DFT results

Calculations on a (0001)-oriented film of CoCu4 (~10 Å thick ({111} of the parent cubic lattice), outermost Cu replaced by Fe) with HSE03 yield a calculated energy gap of 0.00 eV.
Calculations on a Sb_Si center (4-fold site) in orthorhombic La2AuCu4Si3 (C222) (sublattice concentration 1/9) with PBEsol yield a substitutional energy of -0.30 eV.